compound, space group, functional, result
CuSiP2, #115, DFT-HSE06, density of states within about 0.2 eV of the Fermi level 0.277 states/eV per atom; mean Fermi velocity 5.821 10⁵ m/s
HfYB4, #47, DFT (LDA), volume 10.5 Å³ per atom
Cd2SiO4, Pbam, DFT-r2SCAN, volume 10.8 Å³ per atom
VRh3, Pm-3m, WC, density of states within about 0.4 eV of the Fermi level 0.745 states/eV per atom